Simulation summary

r2SCAN+U run on FrUCl6 (R-3m) finished: average net Bader charge per Fr atom = 0.92 e, average net Bader charge per U atom = 2.54 e, average net Bader charge per Cl atom = -0.58 e
r²SCAN run on Ni4PdCu3 (P2/c) finished: average net Bader charge per Ni atom = 0.04 e, average net Bader charge per Pd atom = -0.40 e, average net Bader charge per Cu atom = 0.08 e